r2SCAN-D4//ωB97X-D3(BJ) gives the gas-phase dissociation CNMe → CN + CH3 (parent molecule: methyl isocyanide) (remark: not checked against measurements) a 0 K bond dissociation energy of 4.01 eV.
r2SCAN-D4//ωB97X-D3(BJ) predicts that the gas-phase dissociation Nb(NEt2)2 → Nb(NEt2) + NEt2 (remark: not checked against measurements) has a 0 K bond dissociation energy of 3.46 eV.
ωB97M-V//ωB97X-D3(BJ) predicts that the unimolecular decomposition of SiO2(g) to SiO(g) and O(g) (remark: not checked against measurements) has a 0 K bond dissociation energy of 4.24 eV.
B2GP-PLYP-D3(BJ)//ωB97X-D3(BJ) predicts that the gas-phase dissociation SOF2 → SF2 + O (remark: not checked against measurements) has a 0 K bond dissociation energy of 5.46 eV.
r2SCAN-D4//ωB97X-D3(BJ) gives the gas-phase dissociation ZrMeF2 → ZrF2 + CH3 (remark: not checked against measurements; a ground state's spin is unsure) a 0 K bond dissociation energy of 3.03 eV.
PBE0-D3(BJ)//ωB97X-D3(BJ) predicts that the gas-phase dissociation ZrCl3(NHMe) → ZrCl2(NHMe) + Cl (remark: not checked against measurements) has a 0 K bond dissociation energy of 4.95 eV.
ωB97M-V//ωB97X-D3(BJ) predicts that the reaction Pt(CO)3(NH3)(g) → Pt(CO)2(NH3)(g) + CO(g) (remark: not checked against measurements) has a 0 K bond dissociation energy of 0.66 eV.
PBE0-D3(BJ)//ωB97X-D3(BJ) predicts that the unimolecular decomposition of MoClBr2(g) to MoClBr(g) and Br(g) (remark: not checked against measurements) has a 0 K bond dissociation energy of 3.34 eV.
ωB97M-V//ωB97X-D3(BJ) predicts that the dissociation of gaseous (LiCl)2 into its monomers (remark: not checked against measurements) has a 0 K bond dissociation energy of 2.14 eV.
CCSD(T)//ωB97X-D3(BJ) predicts that the unimolecular decomposition of IrH2Cl(g) to IrH2(g) and Cl(g) (remark: not checked against measurements) has a 0 K bond dissociation energy of 3.38 eV.
ωB97M-V//ωB97X-D3(BJ) gives the gas-phase dissociation AlMe(NMe2) → AlMe + NMe2 (remark: not checked against measurements) a 0 K bond dissociation energy of 2.21 eV.
CCSD(T)//ωB97X-D3(BJ) predicts that the gas-phase dissociation PH(OH) → PH + OH (remark: not checked against measurements) has a 0 K bond dissociation energy of 3.74 eV.